Within mTASK, Fe11Si5 in Pm-3m is found to have a DOS within ~0.4 eV of E_F of 0.630 states/eV per atom, a spin polarization near the Fermi level of -55.61 % and a largest local spin magnetic moment μ_spin of 2.723 μB. Pt substituting for Ru in YRuIrB2 in I-4m2 (1 in 5) was studied in SG4, where its DOS within ~0.4 eV of E_F equals 0.307 states/eV per atom. A Zr dopant on a Ta site (Zr_Ta) in trigonal NbRu6Ta2Ti3 in P-3m1 (1 out of 8) was studied in SOGGA11, where its DOS within ~0.4 eV of E_F equals 1.055 states/eV per atom. Within optPBE-vdW, neutral antisite Nb on the Mo sublattice (Nb_Mo) (next to 3 C and 3 N) in hexagonal C2Mo3N2Nb in P-6m2 (supercell size: 32 atoms) is found to have a DOS within ~0.4 eV of E_F of 0.279 states/eV per atom. Within PBEsol, a Ni dopant on a Co site (Ni_Co) (16-fold site) in cubic Co5Hf in F-43m (1 out of 20) is found to have a DOS within ~0.4 eV of E_F of 1.370 states/eV per atom, a spin polarization near the Fermi level of -66.52 %, a net spin magnetic moment per cell of 24.95 μB and a largest local spin magnetic moment μ_spin of 1.657 μB. Lu substituting for V in VPt3 in Pm-3m (1 in 8) was studied in r2SCAN, where its DOS within ~0.4 eV of E_F equals 0.819 states/eV per atom, its spin polarization near the Fermi level equals 57.15 % and its largest local spin magnetic moment μ_spin equals 1.806 μB. A Bi dopant on a Zr site (Bi_Zr) in tetragonal CHf3N4Zr2 in I4/mmm (1 out of 10) was studied in optPBE-vdW (remark: doubtful), where its DOS within ~0.4 eV of E_F equals 0.269 states/eV per atom. Within r2SCAN+rVV10, Fe substituting for Ru (site 1 of 2) in Ba4LaRu3O12 in C2/m (1 in 6) is found to have a DOS within ~0.4 eV of E_F of 0.225 states/eV per atom, a spin polarization near the Fermi level of -48.92 %, a net spin magnetic moment per cell of 11.95 μB and a largest local spin magnetic moment μ_spin of 1.620 μB. Nb substituting for Co in CsCl-type CoSi in Pm-3m (25% Nb) was studied in r2SCAN-L, where its DOS within ~0.4 eV of E_F equals 0.481 states/eV per atom and its spin polarization near the Fermi level equals -6.80 %. A Cu dopant on an Au site (Cu_Au) in hexagonal Au2BaSn in P6_3/mmc (6.25% Cu doping) was studied in HSE06, where its DOS within ~0.4 eV of E_F equals 0.366 states/eV per atom. Within PBEsol, Ir3Pd5 in Cmmm is found to have a DOS within ~0.4 eV of E_F of 1.331 states/eV per atom. Within r2SCAN, a neutral Y-site vacancy (V_Y) (site 2 of 2) in tetragonal AgPd12Y3 in P4/mmm (supercell size: 32 atoms) is found to have a DOS within ~0.4 eV of E_F of 0.727 states/eV per atom.